Computed values

Lu(Hf)-C(O) in baddeleyite-type hafnia (charge 0, spin 1/2, on the O site with 3 Hf at a mean 2.08 Å, about C1 symmetry, nucleus: O with 3 Hf at 2.04 to 2.13 Å, 2.72 Å from the atom with the most spin) was studied in DD-PBE0 on HSE06 geometries, where its isotropic ¹⁷O hyperfine coupling a equals -9.03 MHz, its axial ¹⁷O hyperfine coupling b (A∥ = a + 2b) equals -4.26 MHz and its net spin on the atom (in its Voronoi cell) equals 0.033 electrons.

Within DFT-r2SCAN, a Ga atom (bonded to 4 O; 3.39 Å from the defect) at an O vacancy holding two H (charge +2; as one H on metal and a hydroxyl; the missing O was bonded to 2 Ga and 1 Zn; nearest metals Ga at 1.8 Å, Zn at 2.2 Å, Ga at 2.9 Å, Zn at 3.1 Å and Ga at 3.2 Å) in amorphous Ga-Zn-O with Ga:Zn = 1:1 (remark: such values missed their lab check; a learned potential made the glass) is found to have a quadrupole coupling C_Q of ⁷¹Ga of -19.0 MHz and a field-gradient asymmetry η of 0.53.

Within DFT-r2SCAN, N(O)-C(O) in β-gallium(III) oxide (space group C2/m, no. 12) (charge +1, at a 3-fold site of O, C1 symmetry, local vibrational mode: the 2nd highest of 2) (remark: its lab check passed, but had no case like this; may lie within the host's longitudinal optical band) is found to have a harmonic wavenumber of 828 cm-1 and a harmonic wavenumber (¹⁵N in place of ¹⁴N at the defect's N) of 822 cm-1.

Within HSE06-D3(BJ)//r2SCAN+rVV10 with a CCSD(T) cluster correction, the etch step (*C)2(*CH)CH + I(g) → (*C)2(*CH)C• + HI(g) (I• taking H) on diamond(100)-(2×1), with one H on each dimer atom (1.01 nm² cell) (remark: not checked against measurements; the gas has taken charge in one state, which semilocal DFT tends to put too low; without the halogen atom's spin-orbit coupling) is found to have an adsorption energy before reaction (negative if bound) of -0.36 eV.

The ligand transfer F* + CH3OH → OCH3* + HF, which hands OCH3 to a top Si atom (originally bonded to 3 O and 1 F) on α-cristobalite SiO2(101) with 4.9 F per nm² (1.63 nm² cell) was studied in RPBE//r2SCAN+rVV10 (remark: not checked against measurements), where its adsorption energy before reaction (negative if bound) equals 0.11 eV, its reaction energy (from the separated reactants to the separated products) equals 0.43 eV, its reaction energy (from the separated reactants to the adsorbed products, before desorption) equals 0.40 eV and its desorption energy of the gaseous product equals 0.02 eV.

A surface W atom (bonded to 10 W, and to 2 F of the adsorbate; 0.1 Å above the adsorbate-free surface's top heavy atom; one of 2 alike) beside reacted SF4 (split into S (on W) and 4 × F (on W)) on clean W(110) (coverage 0.88 per nm²) was studied in r2SCAN+rVV10 (remark: other products may be lower), where its shortest bond length W-W equals 2.57 Å, its longest bond length W-W equals 3.33 Å, its shortest bond length W-F (to the adsorbate) equals 2.11 Å and its longest bond length W-F (to the adsorbate) equals 2.50 Å.

The (111) surface plane of boron phosphide (BP) (space group F-43m, no. 216) (18.3 Å slab, relaxed in the 1×1 cell, cut between atomic planes 1.96 Å apart, with B outermost on one side and P on the other, on the side cut with P outermost, for the outermost P atom) was studied in DFT-r2SCAN (remark: may depend on the slab's thickness), where its outward displacement from the bulk site equals -0.09 Å, its lateral displacement from the bulk site equals 0.00 Å, its Bader charge equals -0.48 e, its shortest P-B distance equals 1.93 Å and its atomic magnetic moment equals 0.00 μB.

Within optB88-vdW on rev-vdW-DF2 geometries, an ordered monolayer of the carboxylic acid C12H24O2 (R-COOH → RCOO* + ½ H2, R = undecyl) on bare Ir(111) (4.49 molecules per nm², 2 per cell) (remark: this kind of calculation missed its lab check; such changes were mostly too negative; noisy by about 0.05 eV) is found to have a change in work function on coating of -1.96 eV.

Within r2SCAN molecular dynamics, one impact of a neutral 25 eV Xe atom on one-layer-thick 2D WSe2 (incident along the normal, aimed at a point 0.1 Å from the highest W atom, on a line that passes 1.84 Å from Se at the top and 1.87 Å from Se at the top, slab at 0 K, depths below the host's highest atom, negative above it) (remark: one trajectory, not a mean) is found to have a kinetic energy of the slab (at 1.3 fs) of 0.00 eV, a kinetic energy of the slab (at 11.6 fs) of 0.00 eV, a kinetic energy of the slab (at 22.3 fs) of 0.01 eV, a kinetic energy of the slab (at 33.5 fs) of 0.11 eV, a kinetic energy of the slab (at 46.2 fs) of 1.32 eV and a kinetic energy of the slab (at 52.7 fs) of 3.03 eV.

Within LC-ωPBE-D3(BJ)/SMD//B3LYP-D4, Ge–Si bond cleavage in GeH(SiH3)(OH)-SiH3 (a cluster model of SiGe) by NH2O⁻ in aqueous solution (3 further explicit waters, etchant at 1 mol/L, direct path with no adduct) (remark: this method missed its lab check; the change with temperature is unreliable; ωB97M-V's barriers for Ge and SiGe are far above those from measured etch rates) is found to have a log10 of the Eyring rate per bond in s⁻¹ (80 °C, 1 mol/L of etchant) of -3.2.

Within r2SCAN with a full core hole, an O atom (of a hydroxyl; neighbours Zn at 2.09 Å (which has 4 O), In at 2.28 Å (6 O), In at 2.52 Å (6 O); H at 0.977 Å; 0.98 Å from the defect) at interstitial H (charge +1; as a hydroxyl; nearest metals Zn at 2.4 Å, Zn at 2.6 Å, In at 2.7 Å, Ga at 3.0 Å and In at 3.0 Å) in amorphous InGaZnO4 generated with a cooling rate of 270 K/ps (1 eV broadening, energy scale calibrated to ZnO's measured peak) (remark: not checked against measurements; a learned potential made the glass; includes a lasting rearrangement of the glass) is found to have a peak cross-section of the O K-edge absorption (1st of 3 peaks) of 1.01 Mb, a peak cross-section of the O K-edge absorption (2nd of 3 peaks) of 1.15 Mb and a peak cross-section of the O K-edge absorption (3rd of 3 peaks) of 0.40 Mb.

Within HSE06 on r2SCAN geometries, a Ga atom (bonded to 4 O; 3.08 Å from the defect) at an O vacancy holding two H (charge 0; as two H on metals; the missing O was bonded to 2 In and 2 Zn; nearest metals In at 2.0 Å, Zn at 2.1 Å, Zn at 2.2 Å, In at 2.9 Å and Ga at 3.1 Å) in amorphous 1:1:4 indium-gallium-zinc oxide (remark: such values missed their lab check; a learned potential made the glass) is found to have a quadrupole coupling C_Q of ⁷¹Ga of 20.9 MHz.

C(Si)-C(Si) in 3C-silicon carbide (3C polytype, charge +1, spin 1/2, about Cs symmetry, nucleus: C with 4 C at 1.57 to 1.67 Å, part of the defect, 1.57 Å from the atom with the most spin) was studied in DD-PBE0 on HSE06 geometries, where its isotropic ¹³C hyperfine coupling a equals -22.0 MHz, its axial ¹³C hyperfine coupling b (A∥ = a + 2b) equals 0.72 MHz and its net spin on the atom (in its Voronoi cell) equals -0.006 electrons.

the Sc2O3 model cluster Sc(OH)F(H2O)-OSc(OH)2(H2O) at the second transition state of its scandium–oxygen bond scission by H3PO4 in aqueous medium (3 further explicit waters, etchant at 1 mol/L, a path on which the metal first binds the new group; at this point: Sc-O forms) was studied in B3LYP-D4/C-PCM, where its Sc-O distance (bond to the leaving group) equals 2.107 Å, its magnitude of the imaginary frequency equals 61 cm-1, its Sc-O distance (forming bond) equals 3.023 Å and its angle between the forming bond and the bond to the leaving group equals 84 degrees.

the reaction Ru(cyclo[CH2CHCHCHCHCH])(PhEt)* → Ru(PhEt)* + cyclo[CH2CHCHCHCHCH]* on Ru(0001) (PhEt: ethylbenzene) was studied in harmonic transition-state theory on optB88-vdW//rev-vdW-DF2 (remark: the same calculation in rev-vdW-DF2 missed its lab check on barriers; only an estimate, as no saddle converged), where its log10 of the backward rate constant in s⁻¹ (300 °C, per site at unit coverages) equals 2.6.

An O atom (bonded to 2 Ga and 1 Zn at 1.86 to 2.02 Å) in amorphous 1:2:1 indium-gallium-zinc oxide (defect-free, quenched sample 7) was studied in DFT-r2SCAN (remark: such values missed their lab check; a learned potential made the glass; the sign means little, as η is near 1), where its quadrupole coupling C_Q of ¹⁷O equals 3.58 MHz and its field-gradient asymmetry η equals 0.90.

the reaction Al(N(CH3)2)2(dmap)* → Al(N(CH3)2)(dmap)* + N(CH3)2* on Al-terminated NiAl(100) (dmap: 1-dimethylamino-2-propoxide) was studied in harmonic transition-state theory on optB88-vdW//rev-vdW-DF2 (remark: the same calculation in rev-vdW-DF2 missed its lab check on barriers), where its log10 of the forward rate constant in s⁻¹ (200 °C) equals 5.7, its log10 of the forward rate constant in s⁻¹ (300 °C) equals 6.8, its log10 of the forward rate constant in s⁻¹ (400 °C) equals 7.6, its log10 of the backward rate constant in s⁻¹ (300 °C, per site at unit coverages) equals 3.8 and its log10 of the reaction probability per collision from the gas (300 °C) equals 0.0.

The Pb(Be) defect in wurtzite beryllia (space group P63mc, no. 186) was studied in G₀W₀@r2SCAN + r2SCAN relaxation energies (remark: spin-orbit coupling matters here, and is left out; an unsure finite-size correction; the host's gap may be too narrow; not converged with the cell's size; not checked against measurements), where its transition level above valence band (+2/+1) equals 3.62 eV.

Within r2SCAN with HSE06 band edges, interstitial N in ZrSiO4 (space group I41/amd) (remark: a lower state may be missing; the host's gap may be too narrow) is found to have a transition level above valence band (0/-1) of 2.94 eV and a transition level below conduction band (0/-1) of 3.51 eV.

zinc blende ZnO with In on 8.33% of the cation sites and compensating vacancies on 4.17% of the cation sites (stress-free, one quasi-random Zn42In4O48 cell) was studied in r2SCAN+rVV10 (remark: not checked against measurements), where its energy relative to the wurtzite phase equals 12.6 meV per formula unit.

Si3H8(ads) → SiH3SiH2SiH2(ads) + H(ads) on Ti5Si3(0001) with mixed Si/Ti termination was studied in harmonic transition-state theory on r2SCAN+rVV10//rev-vdW-DF2 (remark: the same calculation in rev-vdW-DF2 missed its lab check on barriers; run without spin, with rev-vdW-DF2's change with spin added; the program warned about an electronic state; an adsorbate has partly split; it probably has a faster way to split), where its log10 of the backward rate constant in s⁻¹ (300 °C, per site at unit coverages) equals -7.0.

Within dielectric-dependent range-separated hybrid r2SCAN, a single-atom F adsorbate on the S face of unsupported Janus 2H WSSe monolayer (remark: such values missed their lab check) is found to have a transition level above valence band (+1/0) of 0.98 eV, a transition level below conduction band (+1/0) of 1.78 eV, a transition level relative to the vacuum level (+1/0) of -5.13 eV, a transition level above valence band (0/-1) of 1.61 eV, a transition level below conduction band (0/-1) of 1.15 eV and a transition level relative to the vacuum level (0/-1) of -4.51 eV.

Within r2SCAN+rVV10, BCl3 on an otherwise clean Re(0001) surface (coverage 0.95 per nm², intact) (remark: at best metastable, as a reacted form is lower in r2SCAN+rVV10) is found to have a deformation energy of the surface of 0.19 eV, a deformation energy of the adsorbate of 2.12 eV, an interaction energy of the deformed adsorbate and surface of -4.36 eV, a nonlocal dispersion term of the adsorption energy of -0.58 eV, a zero-point energy change on adsorption of -0.01 eV and a highest harmonic wavenumber of the adsorbate of 576 cm-1.

Within TASK, O_i near the a-HfO2/a-InGa3Zn2O8 interface (2.5 Å into the amorphous HfO2 from interface 1, bonded to 2 Hf + 1 O at charge +2, bonded to 3 Hf + 1 Zn at charge -2) (remark: one site in one model; one charge is only metastable; the glass itself may hold the carrier; the defect moves or rebonds away from this site; its depth differs with its charge; the same calculation in HSE06 missed its lab check) is found to have a transition level above valence band of amorphous InGa3Zn2O8 (+2/0) of 0.37 eV.

A free-standing 2.05 nm diameter [100] nanowire of TaP (space group I41md) (70 atoms per repeat, as Ta35P35) was studied in RPBE on rescaled r2SCAN geometries (remark: partly reconstructed from the ideal cut), where its density of states at the Fermi level equals 0.455 states/(eV atom).

the fragmentation of cyclo[CH(SiH3)CHCHCHCH] into Cp and SiH3 (all species adsorbed) on the (210) plane of HfSi (Si termination, axes ordered b < c < a) was studied in rev-vdW-DF2 (remark: not checked against measurements), where its reaction energy (each species adsorbed separately) equals -0.65 eV.

Within harmonic transition-state theory on r2SCAN+rVV10//rev-vdW-DF2, the reaction (CH3)3CNH2* → CH3C(CH2)(CH3)NH2* + H* on Mo(110) precovered with 10.7 O per nm² (1.12 nm² cell) (remark: the same calculation in rev-vdW-DF2 missed its lab check on clean surfaces' barriers; the layer has a lower arrangement that the search missed; the layer rearranges into a higher form than its reference, and a lower one may exist; any barrier to entering the layer is left out; may be too fast, as any rise to the separated fragments isn't counted) is found to have a log10 of the reaction probability per collision from the gas (300 °C, if the layer doesn't block it) of -0.3.

Sb(Si)-Bi(Si) in diamond cubic silicon (net spin 1 μB at charge +1 and 0 μB at charge 0) was studied in DFT-r2SCAN (remark: it has rearranged away from the named sites; the pair isn't bound at some charges; one vibration describes it poorly; from an extrapolated curve; such barriers missed their lab check, and real ones can be far lower), where its classical capture barrier from the configuration-coordinate curves (electron capture at charge +1) equals 0.00 eV and its classical capture barrier from the configuration-coordinate curves (hole capture at charge 0) equals 0.13 eV.

Within binary-encounter-Bethe (BEB) theory on Hartree-Fock orbitals with an ωB97M-V threshold, gaseous MnI(CO)3 (name: tricarbonyliodomanganese) (remark: not checked against measurements; its ionization threshold is unsure; a ground state's spin is unsure) is found to have an electron-impact ionization rate coefficient (Maxwellian electrons, kT = 2 eV) of 6.4e-16 m³/s.

Ir on Al's site in alpha-Al2O3 (space group R-3c) (charge -3, spin 1/2, about C1 symmetry, nucleus: Al with 6 O at 1.89 to 2.08 Å, 2.56 Å from the atom with the most spin) was studied in DD-PBE0 on HSE06 geometries (remark: this charge is never the stable one), where its quadrupole coupling eQVzz/h of ²⁷Al equals 3.78 MHz and its net spin on the atom (in its Voronoi cell) equals 0.036 electrons.

Within DFT-r2SCAN, an ordered substitutional alloy with Al occupying 1/8 of the Ti sites in titanium mononitride (TiN) (space group Fm-3m, no. 225) (neutral Ti7AlN8 cell of symmetry Fm-3m, in tension along [100], other stresses relaxed) is found to have a distance between the Al-N neighbours that the load stretches most (at 0% tensile strain) of 2.040 Å, a distance between the Al-N neighbours that the load stretches most (at 1% tensile strain) of 2.063 Å, a distance between the Al-N neighbours that the load stretches most (at 2.5% tensile strain) of 2.100 Å, a distance between the Al-N neighbours that the load stretches most (at 5% tensile strain) of 2.164 Å, a distance between the Al-N neighbours that the load stretches most (at 7.5% tensile strain) of 2.229 Å and a distance between the Al-N neighbours that the load stretches most (at 10% tensile strain) of 2.298 Å.

Within binary-encounter-Bethe (BEB) theory on G0W0 levels//ωB97X-D3(BJ), gaseous InMe(NH2)2 (name: diamido(methyl)indium) (remark: not checked against measurements) is found to have an electron-impact ionization rate coefficient (Maxwellian electrons, kT = 2 eV) of 5e-16 m³/s, an electron-impact ionization rate coefficient (Maxwellian electrons, kT = 3 eV) of 3.5e-15 m³/s, an electron-impact ionization rate coefficient (Maxwellian electrons, kT = 5 eV) of 2e-14 m³/s and an electron-impact ionization rate coefficient (Maxwellian electrons, kT = 10 eV) of 9.8e-14 m³/s.